amorphous InZnO_x (In/Zn = 1/2), Zn atom (bonded to 4 O; to 3 O without the defect; 3.75 Å from the defect) at interstitial H (charge -1; as H on metal; nearest metals Zn at 1.6 Å, Zn at 1.7 Å, In at 2.8 Å, Zn at 2.8 Å and Zn at 3.3 Å) by r²SCAN (remark: such values missed their lab check; a learned potential made the glass; usually not the lowest form at this charge) → quadrupole coupling C_Q of ⁶⁷Zn -21.5 MHz, field-gradient asymmetry η 0.66
amorphous mixed oxide of indium, gallium and zinc in the atomic proportions 1:3:6, Zn atom (bonded to 4 O; 2.86 Å from the defect) at an O vacancy (charge 0; the missing O was bonded to 1 Ga and 2 Zn; nearest metals Zn at 1.3 Å, Ga at 1.6 Å, Ga at 2.8 Å, Zn at 2.9 Å and Zn at 3.4 Å) by r²SCAN (remark: such values missed their lab check; a learned potential made the glass) → quadrupole coupling C_Q of ⁶⁷Zn -20.3 MHz, field-gradient asymmetry η 0.41
amorphous GaZnO_x (Ga/Zn = 2/1), Zn atom (bonded to 4 O; 2.53 Å from the defect) at interstitial H (charge -1; as a hydroxyl; nearest metals Ga at 2.5 Å, Zn at 2.5 Å, Zn at 2.5 Å, Zn at 2.6 Å and Ga at 2.7 Å) by LAK on r²SCAN geometries (remark: such values missed their lab check; a learned potential made the glass; metals trap two of the electrons; includes a lasting rearrangement of the glass) → quadrupole coupling C_Q of ⁶⁷Zn -20.8 MHz
a-InGaZnO4 cooled at a rate of 270 × 10¹² K/s, Zn atom (bonded to 4 O; 3.36 Å from the defect) at an O vacancy with one H 4.0 Å away (charge -1; as H on metal; the missing O was bonded to 2 In and 1 Ga; the metals nearest to the vacant site are Zn at 1.7 Å, In at 2.0 Å, In at 2.5 Å, Zn at 3.0 Å and Ga at 3.5 Å) by r²SCAN (remark: such values missed their lab check; a learned potential made the glass; it may ionize in a larger cell; metals trap two of the electrons, and in HSE06 such forms are almost never as stable as charge +1) → quadrupole coupling C_Q of ⁶⁷Zn 24.3 MHz, field-gradient asymmetry η 0.55
amorphous GaZnO_x (Ga/Zn = 1/5), Zn atom (bonded to 4 O; to 5 O without the defect; 2.02 Å from the defect) at an O vacancy (charge +2; the missing O was bonded to 1 Ga and 2 Zn; nearest metals Zn at 2.0 Å, Zn at 2.7 Å, Ga at 2.7 Å, Zn at 2.8 Å and Zn at 3.0 Å) by LAK on r²SCAN geometries (remark: such values missed their lab check; a learned potential made the glass; includes a lasting rearrangement of the glass) → quadrupole coupling C_Q of ⁶⁷Zn 22.0 MHz
amorphous In-Ga-Zn oxide (In:Ga:Zn = 1:2:1), Zn atom (with a share of the trapped electrons; neighbours O at 1.91, 2.16 and 2.23 Å; nearest metal Ga at 2.35 Å; 2.37 Å from the defect) at interstitial H (charge -1; as a hydroxyl; nearest metals Ga at 2.2 Å, Zn at 2.4 Å, Zn at 2.5 Å, Ga at 2.5 Å and Zn at 2.6 Å) by HSE06 on r²SCAN geometries (remark: such values missed their lab check; a learned potential made the glass; metals trap two of the electrons, and in HSE06 such forms are almost never as stable as charge +1; includes a lasting rearrangement of the glass) → quadrupole coupling C_Q of ⁶⁷Zn -37.2 MHz, field-gradient asymmetry η 0.36
amorphous InZnO_x (In/Zn = 1/5), Zn atom (bonded to 3 O and 1 H; to 3 O without the defect; 1.72 Å from the defect) at two interstitial H from a split H2 (charge 0; as one H on metal and a hydroxyl; the metals nearest to either H are Zn at 1.7 Å, Zn at 1.7 Å, Zn at 2.3 Å, Zn at 2.4 Å and Zn at 2.6 Å) by r²SCAN (remark: such values missed their lab check; a learned potential made the glass) → quadrupole coupling C_Q of ⁶⁷Zn 20.9 MHz, field-gradient asymmetry η 0.86
amorphous InZnO_x (In/Zn = 1/1), Zn atom (bonded to 4 O; 2.74 Å from the defect) at an O vacancy (charge +2; the missing O was bonded to 2 In and 2 Zn; nearest metals Zn at 2.4 Å, In at 2.5 Å, Zn at 2.7 Å, In at 2.8 Å and Zn at 2.9 Å) by LAK on r²SCAN geometries (remark: such values missed their lab check; a learned potential made the glass) → quadrupole coupling C_Q of ⁶⁷Zn 28.8 MHz
amorphous mixed oxide of indium, gallium and zinc in the atomic proportions 1:1:2, Zn atom (bonded to 5 O; to 4 O without the defect; 2.62 Å from the defect) at interstitial H (charge -1; as a hydroxyl; nearest metals Zn at 2.5 Å, Zn at 2.6 Å, Zn at 2.6 Å, Zn at 2.6 Å and In at 2.7 Å) by HSE06 on r²SCAN geometries (remark: such values missed their lab check; a learned potential made the glass; it may ionize in a larger cell; metals trap two of the electrons, and in HSE06 such forms are almost never as stable as charge +1; includes a lasting rearrangement of the glass) → quadrupole coupling C_Q of ⁶⁷Zn 16.8 MHz
amorphous InZnO_x (In/Zn = 1/3), Zn atom (bonded to 3 O and 1 H; to 3 O without the defect; 1.72 Å from the defect) at interstitial H (charge -1; as H on metal; nearest metals Zn at 1.6 Å, Zn at 1.7 Å, In at 3.0 Å, Zn at 3.0 Å and In at 3.1 Å) by LAK on r²SCAN geometries (remark: such values missed their lab check; a learned potential made the glass; the structure isn't a minimum in HSE06; usually not the lowest form at this charge) → quadrupole coupling C_Q of ⁶⁷Zn 41.4 MHz
amorphous GaZnO_x (Ga/Zn = 1/2), Zn atom (bonded to 4 O; 3.44 Å from the defect) at an O vacancy holding two H (charge 0; as two H on metals; the missing O was bonded to 4 Zn; nearest metals Zn at 1.6 Å, Zn at 1.8 Å, Zn at 2.3 Å, Zn at 2.6 Å and Zn at 3.4 Å) by HSE06 on r²SCAN geometries (remark: such values missed their lab check; a learned potential made the glass) → quadrupole coupling C_Q of ⁶⁷Zn 27.7 MHz
amorphous GaZnO_x (Ga/Zn = 5/1), Zn atom (with a share of the trapped electrons; neighbours O at 1.91, 1.99 and 2.16 Å; nearest metal Ga at 2.34 Å; 2.56 Å from the defect) at interstitial H (charge -1; as a hydroxyl; nearest metals Zn at 2.5 Å, Ga at 2.5 Å, Zn at 2.6 Å, Ga at 2.8 Å and Ga at 3.0 Å) by LAK on r²SCAN geometries (remark: such values missed their lab check; a learned potential made the glass; metals trap two of the electrons; the sign means little, as η is near 1) → quadrupole coupling C_Q of ⁶⁷Zn -27.6 MHz, field-gradient asymmetry η 0.94
amorphous In-Ga-Zn oxide (In:Ga:Zn = 3:1:1), Zn atom (neighbours O at 1.89, 1.95 and 1.99 Å; H at 1.76 Å; nearest metal Zn at 2.77 Å; 1.76 Å from the defect) at an O vacancy with one H 3.6 Å away (charge -1; as H on metal; the missing O was bonded to 2 In and 1 Zn; the metals nearest to the vacant site are In at 1.6 Å, In at 2.1 Å, In at 2.2 Å, Zn at 2.6 Å and Zn at 3.1 Å) by LAK on r²SCAN geometries (remark: such values missed their lab check; a learned potential made the glass; it may ionize in a larger cell; metals trap two of the electrons, and in HSE06 such forms are almost never as stable as charge +1) → quadrupole coupling C_Q of ⁶⁷Zn -24.3 MHz, field-gradient asymmetry η 0.84
amorphous GaZnO_x (Ga/Zn = 1/1), Zn atom (bonded to 4 O at 1.91 to 2.04 Å), pristine structure from quench run 7 by r²SCAN (remark: such values missed their lab check; a learned potential made the glass) → quadrupole coupling C_Q of ⁶⁷Zn 20.5 MHz, field-gradient asymmetry η 0.43
amorphous In-Ga-Zn oxide (In:Ga:Zn = 2:1:3), Zn atom (bonded to 4 O; 1.91 Å from the defect) at an O vacancy (charge 0; the missing O was bonded to 2 In and 2 Zn; nearest metals Zn at 1.4 Å, In at 1.8 Å, Zn at 1.9 Å, In at 2.5 Å and In at 3.5 Å) by HSE06 on r²SCAN geometries (remark: such values missed their lab check; a learned potential made the glass) → quadrupole coupling C_Q of ⁶⁷Zn -6.2 MHz
amorphous In-Ga-Zn oxide (In:Ga:Zn = 2:3:1), Zn atom (bonded to 4 O at 1.91 to 1.97 Å), defect-free, quenched sample 7 by HSE06 on r²SCAN geometries (remark: such values missed their lab check; a learned potential made the glass; the sign means little, as η is near 1) → quadrupole coupling C_Q of ⁶⁷Zn 16.0 MHz
amorphous In-Ga-Zn oxide (In:Ga:Zn = 2:1:2), Zn atom (bonded to 3 O and 1 H; to 4 O without the defect; 1.78 Å from the defect) at an O vacancy holding two H (charge 0; as two H on metals; the missing O was bonded to 1 In, 1 Ga and 1 Zn; nearest metals Ga at 1.7 Å, Zn at 2.1 Å, In at 2.2 Å, Zn at 3.4 Å and Ga at 3.5 Å) by HSE06 on r²SCAN geometries (remark: such values missed their lab check; a learned potential made the glass) → quadrupole coupling C_Q of ⁶⁷Zn -30.7 MHz
amorphous In-Ga-Zn oxide (In:Ga:Zn = 3:2:1), Zn atom (bonded to 4 O at 1.93 to 2.05 Å), defect-free, quenched sample 7 by HSE06 on r²SCAN geometries (remark: such values missed their lab check; a learned potential made the glass) → quadrupole coupling C_Q of ⁶⁷Zn 31.0 MHz
amorphous InZnO_x (In/Zn = 2/1), Zn atom (bonded to 4 O; 2.43 Å from the defect) at interstitial H (charge +1; as a hydroxyl; nearest metals Zn at 2.4 Å, In at 2.6 Å, In at 2.8 Å, In at 2.9 Å and In at 3.0 Å) by LAK on r²SCAN geometries (remark: such values missed their lab check; a learned potential made the glass; the structure isn't a minimum in HSE06) → quadrupole coupling C_Q of ⁶⁷Zn -18.2 MHz